DFT results

With MACE-MPA-0 (machine-learned potential), we obtain for Cu2Sb-type MnAlGe(100) (space group P4/nmm) (3.9 Å film) a specific surface energy of 1.31 J m⁻².